Within BEEF-vdW on rev-vdW-DF2 geometries, an ordered monolayer of the amine C12H27N (R-NH2 → RNH2*, R = dodecyl) on bare m-ZrO2(-111) surface (remark: this kind of calculation missed its lab check) is found to have a packing density with the lowest energy per molecule (out of 2.25 and 4.51) of 2.25 molecules/nm². An ordered monolayer of the thiol C18H38S (R-SH → RS* + ½ H2, R = octadecyl) on bare Cu(100) was studied in r2SCAN+rVV10 on rev-vdW-DF2 geometries (remark: this kind of calculation missed its lab check; without the metal adatoms that real thiolates bind), where its packing density with the lowest energy per molecule (out of 3.94, 4.51 and 5.26) equals 3.94 molecules/nm². Within optB88-vdW on rev-vdW-DF2 geometries, an ordered monolayer of the phosphonic acid C10H6F17O3P (R-PO(OH)2 → RPO3H* + H*, R = 1H,1H,2H,2H-perfluorodecyl, H* on a surface anion) on bare m-HfO2(-111) surface (remark: this kind of calculation missed its lab check; at one density or more, protons moved, so the layer isn't quite the equation's product) is found to have a packing density with the lowest energy per molecule (out of 2.29 and 3.44) of 2.29 molecules/nm². An ordered monolayer of the phosphonic acid C11H23O3P (R-PO(OH)2 → RPO3H* + ½ H2, R = undec-10-enyl) on pristine (110) facet of Mo was studied in r2SCAN+rVV10 on rev-vdW-DF2 geometries (remark: this kind of calculation missed its lab check), where its packing density with the lowest energy per molecule (out of 3.58, 4.09 and 4.77) equals 4.77 molecules/nm².